Computed values

InGa₂SbAs₂ (Imm2); HSE06 hybrid DFT; cell volume per atom: 27 Å3/atom
FrLaO₂ (P6₃/mmc); DFT (PBEsol); frequency of the lowest Γ-point optical mode (negative values denote imaginary frequencies): 31.26 1/cm; ⟨ε∞⟩: 4.491; long-wavelength index of refraction (isotropic average): 2.119; ne − no: -0.074